Simulation summary

crystal; symmetry; system; functional; remark; formation energy [eV per atom]
ordered RuNi₃Si₁.₅Ge₀.₅; Pm; -; PBEsol; -; -0.54
Sr2Au2Bi; P4/mbm; -; LDA; -; -0.78
HgSnS₂; R-3m; -; HSE06; -; -0.30
ZnAg₃Y₄; P4/mmm; -; r2SCAN; -; -0.36
Ga₂Fe₃; R-3m; -; vdW-DF-cx; doubtful: it includes the strain energy of another functional's geometry; -0.07
Pt₆S₇O; R32; -; r2SCAN; -; -0.21
BeLi₂SiSe₄; I-4; -; PET-OMat-S (machine-learned potential); -; -0.87
CoTiGe₂; P4/nmm; -; r2SCAN; -; -0.36
InCuAg₄; P3m1; -; HSE06; doubtful: it includes the strain energy of another functional's geometry; 0.06
PdPt₄Fe₅; P4/mmm; -; PBEsol; -; -0.16
Fe₂BaH₆; P6/mmm; -; PBEsol; -; -0.27
PtIrW₂; P4/mmm; -; r²SCAN+rVV10+SOC; -; -0.23
SnSi2Ge3; Pm; -; PBEsol; -; 0.06
NbZrHf₂N₄; P-6m2; -; r²SCAN+SOC; doubtful: it includes the strain energy of another functional's geometry; -1.70
NbMo2C3; P-62c; -; RPA@r²SCAN; -; -0.18
CoLaC₂; Cc; -; HSE06; doubtful: it includes the strain energy of another functional's geometry; -0.25
W₃IrZrHf; R3m; -; PBEsol; -; -0.29
ZnSrBaSeO₆; F-43m; -; RPA@r²SCAN; -; -2.02
HgGaTeI; P3m1; sheet, 1 layer; mBEEF; doubtful: it includes the strain energy of another functional's geometry; -0.38
ordered Hf₀.₅Ti₀.₅TaSi; Pmc2₁; -; r²SCAN+SOC; -; -0.70
YLa₂Sb₃O₈I₂; I4mm; -; SevenNet-l3i5 (machine-learned potential); -; -2.23
NbWPd2Si2; P21/m; -; HSE06; doubtful: it includes the strain energy of another functional's geometry; -0.56
Ru₇MnTa₄Hf₄; P-43m; -; HSE06; doubtful: it includes the strain energy of another functional's geometry; -0.60
ordered AgCd₂In₀.₅Ga₀.₅Se₄; Amm2; -; PBEsol; -; -0.47